Calculated properties

crystal, symmetry, case, functional, remark, result
trigonal CaMgTe2(11-20), P3m1, 7.1 Å film, PBEsol, -, conduction band minimum below the vacuum level 2.8 eV
tetragonal Ni4AgZn5, P4/mmm, -, MACE-MPA-0 (machine-learned potential), -, K0 120 GPa
monoclinic Mn2BiSbSe4I2, Cm, -, PBE, -, net spin moment 1.0 μB/atom
rhombohedral MgZnO2(11-20), R3m, 9.7 Å film, PBE, -, IP 5.5 eV
zinc-blende HgSe(110), -, 8.9 Å film, TPSS, doubtful: it includes the strain energy of another functional's geometry, E_surf 0.1 J m-2
trigonal SnGe7, P3m1, "V_Ge[0] (site 6 of 7), 32-atom cell", HSEsol, "doubtful: the moment doesn't fit the electron count, so bands are partly filled on this k-mesh", calculated occupied-unoccupied gap 0.000 eV; net magnetic moment of the simulation cell (spin only) 1.446 μB; maximum atom-resolved spin moment 0.131 μB
orthorhombic Ta2NbGe6(001), C222, 20.4 Å film, PBEsol, doubtful: it includes the strain energy of another functional's geometry, E_surf 2.0 J m-2
trigonal InGaSe2, P3m1, -, rev-vdW-DF2, -, calculated bandgap 0.2 eV
tetragonal SnGeO4(100), P-421m, 6.9 Å film, HSE06@PBE, -, calculated minimum direct band gap 3.424 eV
CdI2-type MgBr2, P-3m1, "sheet, 2 layers", PBE, -, IP 7.3 eV
monoclinic SiO2, C2, "Ag_Si (site 2 of 4), 25% Ag", PBE+D3, -, net magnetic moment of the simulation cell (spin only) 0.999 μB; maximum atom-resolved spin moment 0.216 μB
rhombohedral AuAg(11-20), R-3m, 4.3 Å film, PBEsol, -, calculated bandgap 0.0 eV
orthorhombic TaNbP2, Imm2, "V_P[0] (next to 4 Nb and 2 Ta), 36-atom cell, from the pure elements", PBE, doubtful, formation enthalpy 4.1 eV
MnCu5, P2/m, "(001) surface, 19.0 Å film", PBEsol, -, net spin moment 0.6 μB/atom
tetragonal HfZr3O8, P-42m, "Y_Zr (4-fold site), 16.7% Y", r2SCAN, -, cell length a 5.138 Å; unit-cell parameter c 5.193 Å; average distance from the impurity site to the 4 nearest atoms 2.284 Å; change in average atomic volume 1.886 %
tetragonal HfZr2TiO8, I-4, "V_O[0] (3-fold site), 24-atom cell", PBE, -, average nearest-neighbor outward relaxation at the defect site -0.028 Å; largest displacement of a host atom 0.245 Å